Simulation summary

Formula, Space group, Theory, Formation enthalpy [eV per atom]
strontium stannate (SrSnO3), C2/c, r²SCAN, -2.37
Ru5Al4Si, P4/mmm, r²SCAN, -0.73
Ca3In8, C2/m, r²SCAN, -0.38
CaCoCmO4, I4mm, r2SCAN+U, -2.66
Ga2SbS4, P4/nnc, r²SCAN, -0.66
TiPdAgAl, F-43m, r²SCAN, -0.43
Cs3LiNp3S8, R-3m, r2SCAN+rVV10, -1.73
RaV2O6, C222, r²SCAN, -2.82